crystal	symmetry	case	theory	remark	result
Ia-3 phase of In2O3 in which bromine substitutes for 4.17% of the oxygen atoms (1.9×10²¹ dopants per cm³)	-	neutral dopants arranged periodically, fixed undoped r2SCAN cell, without spin-orbit interaction	r2SCAN	the same calculation in HSE06 missed its lab check	theoretical change in the band gap (undoped host with as many electrons in jellium) -0.041 eV; rise of the absorption edge (undoped host with as many electrons in jellium) 1.685 eV; optical effective mass (undoped host with as many electrons in jellium) 0.462 m_e; unscreened plasma energy (undoped host with as many electrons in jellium) 2.39 eV
amorphous Al2O3 surface with an F coverage of 7.2 nm⁻²	-	ligand transfer F* + HBr → Br* + HF, which hands Br to a top Al atom (originally bonded to 2 O and 2 F), 1.11 nm² supercell	r2SCAN+rVV10	one patch of a glass that a learned potential made; the surface is metastable, as it has a lower form	length of the new Br-Al bond in the product 2.24 Å
shorted metal-ferroelectric-metal structure of Pca2_1 HfO2(001) with N-terminated VN(111) as top and bottom electrodes	-	thickness: 8 cation planes, electrodes: VN (B1) strained to the film, model: abrupt single-domain, P reference: cubic fluorite	RPBE on r2SCAN+rVV10 geometries	the same calculation in r2SCAN+rVV10 missed its lab check; an electrode reconstructed; includes any change in the interface's bonding	change in the electron barrier on polarization switching (pointing away from the electrode minus toward it) -1.95 eV
V_O–2F complex near the a-SiO2/β-Ga2O3(-201) interface	-	site 1.0 Å deep in the β-Ga2O3 layer from interface 1	HSE06	one site in one model	net spin moment (charge state +1) 1 μB; largest Hirshfeld spin of one atom, on O (charge state +1) 0.81 μB
amorphous HfO2 with 6.7 F per nm²	-	ligand transfer F* + Ga(CH3)3 → CH3* + GaF(CH3)2, which hands CH3 to a top Hf atom (originally bonded to 5 F and 1 O), 1.19 nm² cell	r2SCAN+rVV10	this method missed its lab check on barriers; a higher saddle may lie on the way; a lower path may exist; one patch of a glass that a learned potential made; the barrier may be largely the molecule's release from another site; the saddle may be that of another motion; the surface is metastable, as it has a lower form	activation barrier (from the adsorbed state) 1.62 eV; transition-state energy (relative to the separated reactants) 0.57 eV; reverse barrier (from the adsorbed products) 1.23 eV
AlN	-	beryllium–sulfur defect pair (Be(Al)–S(N)), charge +1, spin 1/2, about Cs symmetry, nucleus: Al with 4 N at 1.89 to 1.90 Å, 2.85 Å from the atom with the most spin	r2SCAN on HSE06 geometries	-	quadrupole coupling eQVzz/h of ²⁷Al 1.37 MHz; net spin on the atom (in its Voronoi cell) -0.003 electrons
5-atom Zn cluster adsorbed on H-passivated Si(100)-2×1, one H bonded to every dimer atom	-	most stable cluster geometry obtained, surface reaction not included	PBEsol	the same calculation in r2SCAN+rVV10 missed its lab check	binding energy per atom against isolated adatoms (positive if bound) 0.24 eV; energy to detach one atom as an isolated adatom 0.33 eV; energy per atom relative to the bulk metal 0.98 eV; binding energy per atom against free atoms (positive if bound) 0.61 eV; energy to split into adsorbed clusters of 3 and 2 atoms 0.37 eV
the aqueous cleavage of the Ge-H bond of GeH3-H by acid hydrolysis with H3O⁺	-	3 further explicit waters, etchant at 1 mol/L, direct path with no adduct	DLPNO-CCSD(T)/CBS//B3LYP-D4 plus ωB97M-V/SMD solvation	this method missed its lab check; the change with temperature is unreliable; ωB97M-V's barriers for Ge and SiGe are far above those from measured etch rates	log10 of the Eyring rate per bond in s⁻¹ (80 °C, 1 mol/L of etchant) -11.2; log10 of the Eyring rate per bond in s⁻¹ (160 °C, 1 mol/L of etchant) -8.1
α-cristobalite SiO2(101) with 4.9 single silanols per nm²	-	band of the bend of OH bonded to Si and Zn (one mode per cell) at the reacting site before the step Zn-O-H* + HfCl4 → Zn-O-HfCl3* + HCl (earlier: ZnMe2 binds at O-H and loses Me as CH4, then H2O replaces the grafted group's Me with OH, releasing CH4), 1.6 nm² cell	PBEsol	not checked against measurements; rough, from few k-points	infrared intensity (per cell, summed over both in-plane directions) 87 km/mol
a-In–Ga–Zn–O with cation ratio In:Ga:Zn = 4:1:1	-	In atom (bonded to 6 O at 2.08 to 2.30 Å), quenched, defect-free, sample ID 7	LAK on r2SCAN geometries	such values missed their lab check, which had only other elements; a learned potential made the glass	quadrupole coupling C_Q of ¹¹⁵In 134 MHz
[Ag(SO4)(OH)]²⁻ dissolved in water	-	linear, singlet, ligand bound by 1 sulfuryl O; ligand, in any protonation state: sulfate	B3LYP-D4/C-PCM with 12 explicit outer waters	-	mean bond length from Ag to the ligand's sulfuryl O 2.169 Å; mean bond length from Ag to hydroxide 2.118 Å; number of hydrogen bonds donated to the outer waters 1; number of hydrogen bonds accepted from the outer waters 10
polar orthorhombic (Pca21) Hf0.25Zr0.75O2 with Ga on 12.5% of the cation sites and compensating vacancies on 3.12% of the O sites	-	zero stress, single Zr21Hf7Ga4O62 SQS, lowest-energy unconstrained switching path found, 32 f.u. reversed	PBEsol	not checked against measurements; the polar phase is strongly distorted	switching barrier 65.6 meV per formula unit
α-AlF3(01-12), six-coordinated site	-	ligand transfer F* + AlCl(CH3)2 → Cl* + AlF(CH3)2, which hands Cl to a top Al atom (originally bonded to 6 F; already with 2 Cl in place of as many F), 1.92 nm² supercell	r2SCAN+rVV10	not checked against measurements	adsorption energy before reaction (negative if bound) -2.28 eV
fully NH-covered TiN(111), with NH on the N sites that continue the bulk lattice	-	N atom (in C8H24N4Ta; bonded to 2 C and Ta; accepting an H bond from N; one of 4 alike) of the adsorbed product of the step N-H* + Ta(NMe2)5 → N-Ta(NMe2)4* + HNMe2, θ = 1.08 nm⁻²	r2SCAN ΔSCF on r2SCAN+rVV10 geometries	not checked against measurements; an idealized termination; the product may have lower forms; the hole is probably overscreened in this small cell	core-level N 1s binding-energy shift (relative to N bonded to 2 C and Ta in gaseous Ta(NMe2)5, a mean over 5 such atoms, after adding the adsorbate-free surface's work function) -2.11 eV; final-state (screening) part of the N 1s shift (relative to N bonded to 2 C and Ta in gaseous Ta(NMe2)5, a mean over 5 such atoms, after adding the adsorbate-free surface's work function) -1.44 eV
amorphous oxide of Ga and Zn in the atomic ratio 5:1	-	O atom (neighbours Ga at 1.82 Å (which has 4 O), Ga at 1.86 Å (3 O), Zn at 1.95 Å (3 O); 2.93 Å from the defect) at an O vacancy (charge 0; the missing O was bonded to 3 Ga; nearest metals Ga at 1.4 Å, Ga at 1.6 Å, Ga at 2.6 Å, Ga at 3.3 Å and Ga at 3.3 Å)	r2SCAN	not checked against measurements; a learned potential made the glass; includes a lasting rearrangement of the glass; with the core hole its sign may differ	initial-state O 1s binding-energy shift (relative to its element's mean in the defect-free film) -0.21 eV; initial-state O 1s binding-energy shift (relative to the same atom without the defect) -0.41 eV
gas-phase dissociative ionization e⁻ + NbF4(OiPr) → NbF4 + OiPr⁺ (rearranged) + 2 e⁻	-	-	B2GP-PLYP-D3(BJ)//ωB97X-D3(BJ)	not checked against measurements	thermochemical threshold energy at 0 K 9.80 eV
bare NiAl(110) surface	-	etch step CHF3(g) → CHF (on 1 Ni) + 2 F (each on 1 Al) (CHF3 breaking its C-F bond), 0.92 nm² supercell	r2SCAN+rVV10	its electronic state is in doubt	zero-point correction to the activation barrier (from the adsorbed state) -0.12 eV; zero-point correction to the transition-state energy (relative to the separated reactants) -0.12 eV
cubic Sc2O3	-	tin–vacancy pair moving on the scandium sublattice, path: the lowest for long-range travel, charge -2	r2SCAN	not checked against measurements	migration barrier 2.84 eV
Ge	Fd-3m	O on Ge's site at the coherent twin boundary on (111), charge 0	HSE06 on r2SCAN geometries	not checked against measurements	segregation energy (on the site nearest the fault plane, negative if bound) -0.029 eV; segregation energy (on the lowest site near the fault, negative if bound) -0.077 eV
gas-phase dissociative ionization e⁻ + CoCp(thf) → Co(thf)⁺ + Cp + 2 e⁻	-	thf: tetrahydrofuran	PBE0-D3(BJ)//ωB97X-D3(BJ)	not checked against measurements	thermochemical threshold energy at 0 K 9.10 eV
one Se atom on free-standing graphene with a six-atom hole (one ring) whose 6 rim atoms each carry one H	-	at the TS for diffusion through the layer	r2SCAN+rVV10	-	distance from the sheet's mid-plane 0.75 Å; Bader charge of Se -0.11 e; magnetic moment in the PAW sphere of Se 0.00 μB; shortest distance from the guest Se to the sheet's C 1.98 Å; largest displacement of an atom of the sheet 1.79 Å; deformation energy of the sheet 3.05 eV
GaAs	-	tantalum on the gallium site, charge +1, spin 1/2, about D2d symmetry, nucleus: As with 4 Ga at 2.45 to 2.46 Å, 4.73 Å from the atom with the most spin, mean of 4 alike	r2SCAN on HSE06 geometries	-	quadrupole coupling eQVzz/h of ⁷⁵As -4.16 MHz; net spin on the atom (in its Voronoi cell) 0.004 electrons
bare C54-TiSi2(001)	-	O atom (bonded to Mo, and to Ti of the surface) of intact adsorbed MoOCl4, coverage 0.64 per nm²	PBEsol ΔSCF on r2SCAN+rVV10 geometries	its lab check passed, but had no case like this; the thin slab distorts; the surface is metastable, as it has a lower form; partly dissociated, with a bond stretched by over 18%; at best metastable, as a reacted form is lower	core-level O 1s binding energy (from the Fermi level, calibrated to one measured line) 529.60 eV
ordered inverse spinel Zn2SnO4	#91	cobalt in an interstitial position	HSE06	the guest may have taken a host atom's site; this charge state isn't settled	distance from the Co atom to its nearest neighbour, O (charge +3) 1.89 Å; distance from the Co atom to its nearest neighbour, O (charge +2) 2.05 Å
adsorbate-free Rh(111)	-	band of the Rh-O stretch of O bonded to Mo and Rh (2 modes per cell) at the reacting site after the step MoO2Cl2 → MoO2Cl* + Cl*, 1.0 nm² surface cell	rev-vdW-DF2	not checked against measurements; the product may have lower forms	infrared intensity (per cell, field normal to the surface) 3.5 km/mol
a-TiO2	-	reaction Ti-O + H2S → Ti-SH + H-O of one molecule with one Ti-O bond, at one 2.08 Å bond selected for low transition-state and product energies, attacked Ti coordinated by 5 O, leaving O by 2 Ti, Ti–O–Ti angle 143°	r2SCAN on r2SCAN+rVV10 geometries	barely checked against measurements; a learned potential made the glass; other bonds change too; probably about 0.2 eV too low, to judge by coupled cluster on molecules; the search is unsure in glasses with a metal; includes the molecule's move from another atom, where it may react more easily; the attacked bond doesn't fully break	activation barrier (from the molecule's lowest state beside the bond) 0.40 eV
Hf0.5Zr0.5O2 + 12.5 at.% Ho (cation basis), orthorhombic Pbca, antipolar, with 3.12% of O sites empty to balance the dopant charge	-	stress-free, Hf14Zr14Ho4O62 SQS supercell, one configuration	r2SCAN+rVV10	-	volume per cation site 34.09 Å³
W diffusion along the (21-31) twin boundary in hcp Ru	-	-	r2SCAN	this method missed its lab check	migration barrier of the pair of substitutional W and a vacancy on Ru sites (along [-12-1-3]) 1.93 eV; migration barrier of the pair of substitutional W and a vacancy on Ru sites (in the plane, perpendicular to [-12-1-3]) 1.93 eV; migration barrier of the W interstitial or interstitialcy (along [-12-1-3]) 1.50 eV; migration barrier of the W interstitial or interstitialcy (in the plane, perpendicular to [-12-1-3]) 1.90 eV
the transition state for diffusion of F into the Si-terminated IrSi(011) surface	-	axes b < a < c, 1.3 F atoms/nm², between its most stable site up to 2.15 Å deep and that 2.15 to 4.3 Å deep	rev-vdW-DF2	a whole plane shifted sideways, so it may depend on the slab's size	largest displacement of a host atom 0.73 Å; strain energy of the host lattice 2.87 eV
Si on C's site near the interface of nitrided SiO2 on 4H-SiC(11-20)	-	2.1 Å into the 4H-SiC from interface 2, at a site bonded to 4 Si	HSE06	one site in one model; shallow levels aren't counted	stable charge with the Fermi level at the VBM of 4H-SiC 2 e; stable charge with the Fermi level at the CBM of 4H-SiC 0.00 e
Hf0.5Zr0.5O2 + 6.25 at.% Sr (cation basis), orthorhombic Pbca, antipolar, with 3.12% of O sites empty to balance the dopant charge	-	in-plane cell vectors of the polar phase's (111) plane scaled by +2% biaxial strain, own orientation of lowest energy, one special quasi-random Hf15Zr15Sr2O62 cell	PBEsol	not checked against measurements	shortest edge of the pseudocubic cell 5.058 Å; middle edge of the pseudocubic cell 5.151 Å; longest edge of the pseudocubic cell 5.300 Å
zinc-blende CdTe	F-43m	interstitial Te, net spin 1 μB at charge +1 and 0 μB at charge 0	HISS	this method missed its lab check	transition level above valence band (+1/0) 0.41 eV; transition level below conduction band (+1/0) 1.44 eV